Within r2SCAN+rVV10, the reaction CH2* → CH* + H* (decomposition of an adsorbed fragment; the group's H moves to a surface Ge atom that is two bonds from its site) bridging the two atoms of one dimer (Ge and Ge) on clean Ge(001)-(2×1) apart from the reaction site (2.56 nm² cell) (remark: other bonds change too; the surface rearranged as it relaxed) is found to have a ZPE(TS) − ZPE(initial state of the path) of -0.18 eV.
Within rev-vdW-DF2, the band of the Si-O stretch of O bonded to Hf and Si (mixed with the Si-O stretch of OH bonded to Si; antisymmetric Hf-O stretch of O bonded to Hf and Si; the lower in wavenumber of 2 such; one mode per cell) at the reacting site after the step O-H* + O-HfBr3* → (O)2HfBr2* + HBr (earlier: HfBr4 binds at O-H and loses Br as HBr) on a-SiO2 (4.1 OH/nm²) (1.5 nm² cell) (remark: not checked against measurements; one small patch, and a learned potential made the glass; the product may have lower forms) is found to have an I_IR per cell (E ⊥ surface) of 4.3 km/mol.
Within PBEsol on rescaled r2SCAN geometries, an unsupported 1.3-nm-thick nanosheet with (0001) faces, made of TaN in P-6m2, #187 (9 atomic layers, both faces Ta-terminated, with 6.7 Cl atoms/nm² adsorbed in an ordered layer on the top face, 300 K, current along [11-20]) (remark: not checked against measurements; a slightly lower magnetic state may exist; the adsorbed atoms are so close that they probably repel and overlap) is found to have a ballistic conductance per unit width at E − E_F = -0.2 eV of 6.79 G₀/nm, a ballistic conductance per unit width at E − E_F = -0.1 eV of 5.95 G₀/nm, a ballistic conductance per unit width at E − E_F = +0.1 eV of 3.94 G₀/nm and a ballistic conductance per unit width at E − E_F = +0.2 eV of 3.47 G₀/nm.
The 36 Ga atoms in amorphous In-Ga oxide (In:Ga = 1:1) (defect-free, quenched sample 8) was studied in HSE06 on r2SCAN geometries (remark: such values missed their lab check; a learned potential made the glass), where its mean absolute ⁷¹Ga quadrupolar coupling constant C_Q over all sites equals 17.7 MHz, its mean absolute ⁷¹Ga C_Q of the 20 GaO4 sites equals 17.8 MHz and its mean absolute ⁷¹Ga C_Q of the 16 GaO5 sites equals 17.6 MHz.
The etch step *RuCl + *Cl → RuCl2(g) (the Ru is an adatom, and takes Cl from the terrace) on RuAl(110) with 4.0 Cl per nm² on the terrace (1.00 nm² cell) was studied in r2SCAN+rVV10 (remark: its electronic state is in doubt; r2SCAN+rVV10's magnetism here may be an artefact), where its ruthenium-chlorine distance in the transition-state geometry, for the bond that forms equals 2.49 Å, its Ru-Cl interatomic distance at the saddle point, shorter of two bonds the reaction breaks equals 3.13 Å, its Ru–Cl distance at the saddle point, longer of two bonds broken by the reaction equals 3.18 Å and its lower bound on the imaginary-mode wavenumber of the transition state equals 56 1/cm.
An O atom (neighbours Ga at 1.86 Å (which has 4 O), Zn at 1.99 Å (4 O), Zn at 1.99 Å (2 O), Zn at 2.14 Å (5 O); 3.02 Å from the defect) at an O vacancy holding one H (charge 0; as H on metal; the missing O was bonded to 2 Ga and 1 Zn; nearest metals Ga at 1.7 Å, Zn at 2.0 Å, Ga at 2.9 Å, Zn at 3.0 Å and Zn at 3.3 Å) in amorphous GaZnO_x (Ga/Zn = 1/5) was studied in DFT (r2SCAN) (remark: a learned potential made the glass; it may ionize in a larger cell; this form is never the stable one in HSE06), where its s-orbital spin population in the atom's PAW sphere equals 0.007 electrons and its p-orbital spin population in the atom's PAW sphere equals 0.030 electrons.
Within DFT (r2SCAN), NbN in Fm-3m, #225 (in shear on (110) along [001], other stresses relaxed) (remark: in r2SCAN the structure is unstable, or nearly so, even before it's strained) is found to have a d_min(Nb–N) at peak stress (neighbor pairs of the unstrained lattice) of 2.24 Å and a d_max(Nb–N) at peak stress over pairs that are neighbors at zero strain of 2.32 Å.
Within DFT (r2SCAN), Cu diffusion along the coincidence interface of Ru(0001) with O-terminated α-quartz SiO2(0001) (matched at 13:4 surface cells, rotated by 13.9°, SiO2 strained by -0.9% and -0.9%) (remark: this method missed its lab check; an idealized interface) is found to have an energy penalty for substitutional occupancy by Cu relative to its most stable state there of 0.00 eV, a substitutional copper–ruthenium vacancy pair energy relative to the most stable copper state there of 0.35 eV and an energy penalty for Cu as an interstitial or interstitialcy relative to its most stable state there of 0.19 eV.
the loss of cyclo[C(CH2)CHCHCHCH] from adsorbed Ir(cyclo[C(CH2)CHCHCHCH]), leaving adsorbed Ir and adsorbed cyclo[C(CH2)CHCHCHCH], on iridium(211) covered beforehand with 3.7 O per nm² (1.09 nm² cell) was studied in harmonic transition-state theory on r2SCAN+rVV10//rev-vdW-DF2 (remark: the same calculation in rev-vdW-DF2 missed its lab check on clean surfaces' barriers; the barrier may be far too high, as the path may not begin at the reactant's lowest pose; the layer rearranges into a higher form than its reference, and a lower one may exist; DFT didn't follow the whole path), where its log10 of the forward rate coefficient in s⁻¹ at 200 °C equals -6.2, its log10 of the forward rate coefficient in s⁻¹ at 300 °C equals -2.9, its log10 of the forward rate coefficient in s⁻¹ at 400 °C equals -0.7 and its base-10 logarithm of the per-site reverse rate constant in s⁻¹ at 300 °C and unit coverages equals 0.4.
The reaction Al* + 3 HCl(g) + N2H4(g) → Al vacancy holding 3 H + AlCl3(N2H4)(g) at a top Al atom (originally bonded to 3 O) on clean (0001)-oriented α-Al2O3 slab (1.37 nm² cell) was studied in HSE06-D3(BJ)//r2SCAN+rVV10 (remark: not checked against measurements), where its net reaction energy per atom removed equals -2.95 eV.
An O atom (bonded to 1 In and 2 Ga at 1.85 to 2.09 Å) in amorphous mixed oxide of indium, gallium and zinc in the atomic proportions 1:2:1 (defect-free, quenched sample 8) was studied in DFT (r2SCAN) (remark: such values missed their lab check; a learned potential made the glass), where its ¹⁷O quadrupole coupling constant (C_Q) equals 5.22 MHz and its electric field gradient asymmetry parameter equals 0.89.
Within HSE06 on r2SCAN geometries, a Ga atom (bonded to 4 O; 3.17 Å from the defect) at an O vacancy (charge +2; the missing O was bonded to 2 Ga and 1 Zn; nearest metals Ga at 2.0 Å, Zn at 2.1 Å, Zn at 2.7 Å, Ga at 3.2 Å and Ga at 3.2 Å) in amorphous In-Ga-Zn oxide (In:Ga:Zn = 2:3:1) (remark: such values missed their lab check; a learned potential made the glass; includes a lasting rearrangement of the glass) is found to have a NQCC C_Q for Ga-71 of 17.2 MHz.